{"compound": "Cu4SnP10", "space_group": "R3m", "system": "at 300 K", "method": "r2SCAN", "frequency below which heat is carried (50%) [cm-1]": 105, "frequency below which heat is carried (90%) [cm-1]": 175}